LiMnF3 [R-3], substitutional cadmium on the lithium site, substituted fraction x = 1/8 by r²SCAN -> total magnetization of the cell 0.999 μB, maximum atom-resolved spin moment 4.607 μB
Ba2CoO4 [Pnma], neutral missing oxygen atom (5-fold site), 28 atoms per supercell by GGA-PBEsol (remark: not the ground state) -> total magnetization of the cell 18 μB, maximum atom-resolved spin moment 2.683 μB
Ca2Mn3O8 [C2/m], substitutional chromium on the manganese site (site 2 of 2), substituted fraction x = 1/6 by AM05 -> total magnetization of the cell 17 μB, maximum atom-resolved spin moment 2.745 μB
Ba2SrWO6 [R-3], neutral antisite tungsten on the barium sublattice, 30 atoms per supercell by GGA-PBEsol -> total magnetization of the cell 2 μB, maximum atom-resolved spin moment 1.097 μB
WO3 [Pm-3m], neutral Li interstitial, 32-atom cell by GGA-PBEsol (remark: doubtful) -> total magnetization of the cell 0.079 μB, maximum atom-resolved spin moment 0.010 μB
ordered Mg0.4Cd0.6Te [Cm], substitutional gallium on the cadmium site (site 2 of 3), substituted fraction x = 1/9 by GGA-PBEsol (remark: doubtful) -> total magnetization of the cell 0.267 μB, maximum atom-resolved spin moment 0.051 μB
MgCd2S3 [P63mc], substitutional indium on the cadmium site (site 2 of 2), substituted fraction x = 1/12 by r²SCAN (remark: doubtful: the moment doesn't fit the electron count, so bands are partly filled on this k-mesh) -> total magnetization of the cell 0.778 μB, maximum atom-resolved spin moment 0.206 μB
zinc-blende GaP [F-43m], neutral P interstitial, 32-atom cell by GGA-PBE (remark: doubtful) -> total magnetization of the cell 0.000 μB, maximum atom-resolved spin moment 0.000 μB
beta-Si3N4 [P63/m], neutral N vacancy (site 1 of 2), 28-atom cell by GGA-PBE (remark: doubtful) -> total magnetization of the cell 0.440 μB, maximum atom-resolved spin moment 0.155 μB
wurtzite GaN, substitutional cadmium on the gallium site, substituted fraction x = 1/18 by SCAN (remark: doubtful: the moment doesn't fit the electron count, so bands are partly filled on this k-mesh) -> total magnetization of the cell 0.874 μB, maximum atom-resolved spin moment 0.072 μB
β-NaFeO2-type MgSiN2, substitutional aluminum on the silicon site, x_Al = 12.5% by PBE+D3 (remark: doubtful: the moment doesn't fit the electron count, so bands are partly filled on this k-mesh) -> total magnetization of the cell 0.573 μB, maximum atom-resolved spin moment 0.093 μB
GaAl2B3N6 [P3m1], substitutional germanium on the boron site (site 2 of 3), substituted fraction x = 1/12 by r²SCAN (remark: doubtful: the moment doesn't fit the electron count, so bands are partly filled on this k-mesh) -> total magnetization of the cell 0.520 μB, maximum atom-resolved spin moment 0.057 μB
GeSi2O6 [C2], substitutional indium on the germanium site, substituted fraction x = 1/4 by GGA-PBEsol -> total magnetization of the cell 1 μB, maximum atom-resolved spin moment 0.122 μB
ordered Ge0.5Si2.5N4 [Pm], substitutional carbon on the nitrogen site (site 2 of 8), x_C = 6.25% by GGA-PBEsol -> total magnetization of the cell 1 μB, maximum atom-resolved spin moment 0.371 μB
BaMn2As2 [I4/mmm], substitutional lanthanum on the barium site, substituted fraction x = 1/5 by r²SCAN -> total magnetization of the cell 0.005 μB, maximum atom-resolved spin moment 3.805 μB
orthorhombic KCNS, substitutional oxygen on the nitrogen site, substituted fraction x = 1/8 by GGA-PBE -> total magnetization of the cell 1 μB, maximum atom-resolved spin moment 0.270 μB
InGaZnO4 [R3m], substitutional cadmium on the gallium site, substituted fraction x = 1/4 by GGA-PBEsol (remark: doubtful) -> total magnetization of the cell 0.940 μB
ordered Hf0.25Zr0.25Ti0.5S2 [P3m1], neutral hydrogen interstitial, 36 atoms per supercell by PBE+D3(BJ) (remark: doubtful: the moment doesn't fit the electron count, so bands are partly filled on this k-mesh) -> total magnetization of the cell 0.624 μB, maximum atom-resolved spin moment 0.138 μB
Al4TaNb3O16 [Immm], Ge substituting for Al (site 1 of 2), 1 in 4 by LDA (remark: doubtful: the moment doesn't fit the electron count, so bands are partly filled on this k-mesh) -> total magnetization of the cell 0.578 μB, maximum atom-resolved spin moment 0.194 μB
Al8As7Bi [Pmm2], neutral Al vacancy (site 3 of 6), 32-atom cell by GGA-PBEsol (remark: doubtful) -> total magnetization of the cell 0.178 μB, maximum atom-resolved spin moment 0.018 μB
CdF2, neutral missing fluorine atom in a sheet, 36 atoms per supercell by GGA-PBE (remark: doubtful: the moment doesn't fit the electron count, so bands are partly filled on this k-mesh) -> total magnetization of the cell 0.500 μB, maximum atom-resolved spin moment 0.028 μB
RuGe [Pm-3m], substitutional palladium on the ruthenium site, substituted fraction x = 1/16 by mBJ (remark: doubtful) -> total magnetization of the cell 0.222 μB, maximum atom-resolved spin moment 0.095 μB
ordered In0.5Ga0.5S0.25Te0.75 [P3m1], substitutional zinc on the indium site (next to 1 In and 3 Te), substituted fraction x = 1/8 by PBEsol+D3(BJ) (remark: doubtful: a missing or small moment may come from starting with too little spin, or none) -> total magnetization of the cell 0.000 μB, maximum atom-resolved spin moment 0.000 μB
ordered In0.5GaAl0.5O3 [R3], substitutional zinc on the indium site, substituted fraction x = 1/4 by GGA-PBEsol -> total magnetization of the cell 0.987 μB, maximum atom-resolved spin moment 0.080 μB
wurtzite AlN, neutral aluminum self-interstitial, 48 atoms per supercell by r2SCAN+D4 -> total magnetization of the cell 1 μB, maximum atom-resolved spin moment 0.046 μB
chalcopyrite AgGaSe2, substitutional manganese on the silver site, substituted fraction x = 1/8 by r²SCAN (remark: doubtful: the moment doesn't fit the electron count, so bands are partly filled on this k-mesh) -> total magnetization of the cell 4.815 μB, maximum atom-resolved spin moment 4.234 μB
Cs2MnTe2 [C2/c], substitutional iron on the manganese site, substituted fraction x = 1/6 by r²SCAN -> total magnetization of the cell 1 μB, maximum atom-resolved spin moment 4.350 μB
CaF2 [Fm-3m], substitutional silver on the calcium site, substituted fraction x = 1/8 by PBE+D4 -> total magnetization of the cell 1 μB, maximum atom-resolved spin moment 0.600 μB
CuInF4 [C2/m], substitutional germanium on the indium site, substituted fraction x = 1/5 by GGA-PBEsol -> total magnetization of the cell 1 μB, maximum atom-resolved spin moment 0.200 μB
half-Heusler YPtSb, neutral yttrium self-interstitial, 48 atoms per supercell by GGA-PBE (remark: doubtful: the moment doesn't fit the electron count, so bands are partly filled on this k-mesh) -> total magnetization of the cell 0.720 μB, maximum atom-resolved spin moment 0.139 μB
ordered AlP0.75As0.25 [I-42m], substitutional tin on the arsenic site, biaxial ε∥ = -0.5% on (001), doping level 1/4 by LDA (remark: doubtful) -> total magnetization of the cell 0.296 μB, maximum atom-resolved spin moment 0.052 μB
K2PtH6 [Fm-3m], neutral missing hydrogen atom, 36 atoms per supercell by GGA-PBE -> total magnetization of the cell 1 μB, maximum atom-resolved spin moment 0.289 μB